Computed values

Na2IrF6 (sodium hexafluoroiridate(IV)) (space group P-31m) by MACE-MPA-0 (machine-learned potential) → cell volume per atom 14.2 Å3/atom